DFT results

According to PBEsol, a rutile cell of 8 TiO2 formula units with 2 Ti replaced with Al and 1 O atom removed (lowest-energy arrangement considered, -1% biaxial epitaxial strain, (110) film, space group Cm, No. 8) (remark: not checked against measurements) has a lowest zone-center optical phonon frequency of the 23-atom cell without LO-TO splitting of 108 cm⁻¹ and an ω_max(Γ) (optical modes, 23-atom cell, no LO-TO splitting) of 862 cm⁻¹.
At the PBEsol level, perovskite SrTiO3 ((001) film at -1% biaxial strain, space group I4cm) (remark: not checked against measurements) shows a lowest zone-center optical phonon frequency of the 20-atom cell without LO-TO splitting of 57 cm⁻¹ and an ω_max(Γ) (optical modes, 20-atom cell, no LO-TO splitting) of 826 cm⁻¹.
At the PBEsol level, the anatase polymorph of TiO2 ((100) thin film, +1% in-plane biaxial strain, Imma symmetry) (remark: not checked against measurements) shows a lowest zone-center optical phonon frequency of the 24-atom cell without LO-TO splitting of 64 cm⁻¹ and an ω_max(Γ) (optical modes, 24-atom cell, no LO-TO splitting) of 798 cm⁻¹.
At the PBEsol level, anatase TiO2:In,Ta (2 In and 2 Ta at Ti sites, 8-formula-unit cell) (lowest-energy arrangement identified, zero stress, space group P-1) (remark: not checked against measurements) shows a lowest zone-center optical phonon frequency of the 24-atom cell without LO-TO splitting of 46 cm⁻¹ and an ω_max(Γ) (optical modes, 24-atom cell, no LO-TO splitting) of 841 cm⁻¹.
According to PBEsol, perovskite BaTiO3 with 7 Ca for Ba in 8 formula units (one quasi-random cell, stress-free, space group Pm) (remark: not checked against measurements) has a lowest zone-center optical phonon frequency of the 40-atom cell without LO-TO splitting of 56 cm⁻¹ and an ω_max(Γ) (optical modes, 40-atom cell, no LO-TO splitting) of 810 cm⁻¹.
According to PBEsol, perovskite GdScO3 ((001) film at +1% biaxial strain, space group P21/m) (remark: not checked against measurements) has a lowest zone-center optical phonon frequency of the 20-atom cell without LO-TO splitting of 80 cm⁻¹ and an ω_max(Γ) (optical modes, 20-atom cell, no LO-TO splitting) of 652 cm⁻¹.
At the PBEsol level, N-doped rutile TiO2 (2 N on O sites and 1 O vacancy per 16 formula units) (space group Cm, lowest-energy configuration sampled, fully relaxed at zero pressure) (remark: not checked against measurements) shows a lowest zone-center optical phonon frequency of the 47-atom cell without LO-TO splitting of 54 cm⁻¹ and an ω_max(Γ) (optical modes, 47-atom cell, no LO-TO splitting) of 933 cm⁻¹.